an O vacancy with added N near the interface of amorphous Al2O3 on amorphous InGaZnO4, 0.6 Å into the amorphous Al2O3 from interface 1 by HSE06 (remark: one site in one model) -> net spin magnetic moment in charge state 0 1 μB, closest-neighbor bond length of the N atom, to Al, charge state 0 1.875 Å, net atomic charge on the N atom from IAO population analysis, charge state 0 -0.76 e, largest atomic Hirshfeld spin population, on N, charge state 0 0.72 μB
5-layer MoS2 with AbA BcB AbA CaC AcA stacking, stacking sequence read from the bottom up, capital letters denote anions by HSE06 on r²SCAN+rVV10 geometries (remark: not checked against measurements) -> change in average atomic-site electrostatic potential from layer 1 to layer 2 (numbered from the bottom up) -42.4 mV, change in average atomic-site electrostatic potential from layer 2 to layer 3 (numbered from the bottom up) 51.0 mV, change in average atomic-site electrostatic potential from layer 3 to layer 4 (numbered from the bottom up) 50.6 mV, change in average atomic-site electrostatic potential from layer 4 to layer 5 (numbered from the bottom up) -6.7 mV
zinc-blende GaP (F-43m), vacancy of Ga, charge 0, spin 3/2, about Td symmetry, nucleus: Ga with 4 P at 2.36 Å, 5.95 Å from the atom with the most spin, mean of 12 alike by HSE06 (remark: the isotropic part lacks core polarization) -> gallium-69 hyperfine parameter along the principal axis of weakest coupling -0.69 MHz, intermediate-magnitude principal value of the ⁶⁹Ga hyperfine tensor -0.86 MHz, ⁶⁹Ga principal hyperfine coupling constant (largest in magnitude) -0.89 MHz
amorphous SiCN:H dielectric whose H atomic fraction is 21% (represented by Si46N32C26H28), one CO molecule, lowest-energy interstitial site of one cell, centre 2.16 Å from the nearest pristine host atom, shortest contact with the host O···H 2.48 Å by r²SCAN on r²SCAN+rVV10 geometries (remark: not checked against measurements; the glass is a bond-switching model; bonds of the glass change; for the intact gas, which may also react with the glass; counted from a lower form of the glass) -> E_sol (vs. free gas, < 0 if bound) -0.10 eV
aqueous [Ga(HCO3)(OH)(H2O)4]⁺, octahedral, singlet, ligand bound by 1 O, protonated at O; ligand, in any protonation state: carbonate by ωB97M-V/SMD//B3LYP-D4 with no outer waters -> Ga-O(ligand) bond order (Wiberg) 0.44, WBO(Ga–OH) 0.66, smallest Wiberg bond order among the Ga–OH2 bonds 0.34, largest Ga–water Wiberg bond order 0.38
180° domain wall on (100) in polar orthorhombic (Pca21) Hf0.75Ce0.25O2, with the tetragonal pattern kept and the polar layers shifted by half a cell, cations ordered with one Ce in each 12-atom cell by r²SCAN+rVV10 (remark: not checked against measurements) -> computed Eg (of a single domain, on the supercell's k-mesh) 2.3 eV, computed Eg (with the walls, on the supercell's k-mesh) 2.3 eV, valence band edge relative to the single-domain value -0.02 eV, conduction band offset relative to a single domain -0.03 eV
one Ca atom on defect-free freestanding single-layer 1H-NbS2, initial adsorption site, periodic layer of 48 atoms per supercell by rev-vdW-DF2 -> work function Φ from the vacuum level on the atom's side 4.72 eV
gaseous VCl3(NMe2), name: trichloro(dimethylamido)vanadium by ωB97M-V//ωB97X-D3(BJ) (remark: spin-contaminated) -> V 3d component of the MO emptied upon vertical ionization 77 %, Cl 3p component of the MO emptied upon vertical ionization 18 %, √⟨r²⟩ of the orbital emptied upon vertical ionization 1.3 Å